Simulation summary

Formula  Functional  Remark  Reaction energy (each species adsorbed separately) [eV]
CCCC(ads) → CCC(ads) + C(ads) on Al-terminated RuAl(100)  RPBE//rev-vdW-DF2  not checked against measurements  0.96
the reaction CH3C(CH2)CH3* → CH3C(CH2)CH2* + H* on Ru(10-11)  r2SCAN+rVV10//rev-vdW-DF2  not checked against measurements  -0.77